DFT results

When a neutral Ge monovacancy (V_Ge) in tetragonal SrRhIrGe2 (I-4m2) (25 atoms per supercell, pure elements as reference) is calculated with r²SCAN, the defect formation energy is 3.08 eV. We ran r²SCAN+rVV10 on a neutral Ni monovacancy (V_Ni) in tetragonal Rh2NiInC (P4/mmm) (30 atoms per supercell, pure elements as reference) and found that its defect formation energy is 0.55 eV. We ran r²SCAN+SOC on a neutral La monovacancy (V_La) in tetragonal LaAgGa6 (P4/mmm) (32 atoms per supercell, pure elements as reference) (remark: doubtful: it includes the strain energy of another functional's geometry) and found that its defect formation energy is 3.83 eV. When a neutral Se vacancy (site 1 of 2) in Zn4Se3Te (Pmm2) (32-atom cell, from the pure elements) is calculated with LDA, the defect formation energy is 2.35 eV. When a neutral B interstitial in YCuSi (Pmmm) (24-atom cell, from the pure elements) is calculated with MS-B86bl (remark: doubtful: it includes the strain energy of another functional's geometry), the defect formation energy is 1.38 eV. We ran vdW-DF3-opt2 on a neutral Se vacancy in Sc2BiSe (R3m) (28-atom cell, from the pure elements) (remark: doubtful: it includes the strain energy of another functional's geometry) and found that its defect formation energy is 4.47 eV. When neutral O at an interstitial site (O_i) in cubic AgF3 (Im-3) (supercell size: 32 atoms, chemical potential limit: F-rich) is calculated with HSE (remark: doubtful: it includes the strain energy of another functional's geometry), the defect formation energy is 1.71 eV. When neutral Xe at an interstitial site (Xe_i) in rhombohedral YScCSe (R3m) (64 atoms per supercell, pure elements as reference) is calculated with HSE (remark: doubtful: it includes the strain energy of another functional's geometry), the defect formation energy is 9.36 eV.